PBE run on In (Fm-3m), (001) surface, 21.6 Å film finished: surface energy = 0.32 J/m²; vs experimental value: In (I4/mmm): mean surface energy = 0.63 J/m² (generally measured just below melting point)
PBE run on In6GaSb7 (R3m), neutral In-on-Sb antisite (site 2 of 7), 42-atom cell, from the pure elements finished: formation energy = 1.29 eV
LDA run on ordered Ge0.5Si2.5N4 (#6), neutral vacancy on the silicon sublattice (site 4 of 5), supercell size: 28 atoms, reference: pure elements (remark: doubtful: it includes the strain energy of another functional's geometry) finished: formation energy = 12.21 eV
PET-OMAD-S+D3(BJ) (machine-learned potential) run on Bi4SSeTe4 (#12) finished: E_f = -0.32 eV/atom
MACE-MPA-0+D3(BJ) (machine-learned potential) run on Sb2SeTe2 (#160), 2D slab, 1-layer finished: E_f = -0.09 eV/atom
PBEsol run on epsilon-FeSi (#198) finished: V/N = 10.7 Å³/atom
r2SCAN+D3(BJ) run on BeSiP2 (R3m), (11-20) surface, 9.0 Å film (remark: doubtful: it includes the strain energy of another functional's geometry) finished: surface energy = 1.23 J/m²
PBE run on ordered Sn0.5Si0.5C (#156) finished: V/N = 13.4 Å³/atom
revPBE run on FeB, (001) film, about 8 Å thick, with Co for the outermost Fe finished: workfunction = 4.82 eV
PBE run on In3Al3AsP2Bi3 (#8) finished: V/N = 30.2 Å³/atom
HSE06@PBE run on InP (110), 4.2 Å thin film finished: electron affinity = 3.39 eV; vs experimental value: electron affinity = 4.38 eV (single crystal, (110) face, photoelectric threshold minus gap)
PBE+D3(BJ) run on InGaSe2 (P63mc), sheet, 4 layers finished: electron effective mass m* = 0.14 mₑ
LDA run on WTiC2 (R-3m) finished: near-Fermi-level density of states (DOS, window half-width ≈ 0.2 eV) = 0.305 states/eV per atom, average band velocity magnitude at E_F = 6.139 10⁵ m/s
PET-OMat-S (machine-learned potential) run on MnP-type NiSi (100), 7.8 Å thin film finished: surface energy = 1.98 J/m²
PBE run on ordered HfSe1.25S0.75, 2D slab finished: ionization potential (IP) = 5.76 eV
LDA run on YScInN3 (#47) finished: V/N = 12.5 Å³/atom